Within r2SCAN, Mg4 Sb1 Sn1 (P4/mmm, No. 123) is found to have a calculated E_g^SOC of 0.00 eV.